Simulation summary

MgLa2 (P4/mmm), (110) surface, 10.6 Å film; PBEsol; specific surface energy 0.85 J/m2